crystal  case  method  length of the Cu–N bond that is cleaved in the reaction [angstrom]  Mayer bond order of the Cu–N bond broken in the reaction  length of the Ti–Cl bond that is cleaved in the reaction [angstrom]  Mayer bond order of the Ti–Cl bond broken in the reaction  Cu-Cl bond distance (bond that forms during the reaction) [angstrom]  Cu-Cl MBO (bond formed on reaction)
reactant complex of the gas-phase ligand exchange Cu(iPr-amd) + TiCl4 → CuCl + Ti(iPr-amd)Cl3  singlet; iPr-amd: N,N'-diisopropylacetamidinate  ωB97X-D3(BJ)  1.96  1.13  2.24  0.80  2.17  0.58